Simulation summary

compound	method	remark	unrelaxed work of separation W_sep [J m-2]	monolayer–substrate separation [Å]	contact work function [eV]	vacuum level shift on adding the 2D layer [eV]
monolayer WSe₂ supported on NiSi₂(111)	r²SCAN+rVV10	-	0.358	3.22	4.64	-0.214
monolayer MoSSe (S side down) supported on VS₂	r²SCAN+rVV10	-	0.343	3.13	5.69	-0.881
monolayer Sb2Te3 on Y(0001)	r²SCAN+rVV10	the sheet didn't stay whole	3.64	2.41	3.31	1.29
monolayer PtTe₂ supported on Bi(0001)	r²SCAN+rVV10	-	0.359	3.10	4.16	0.169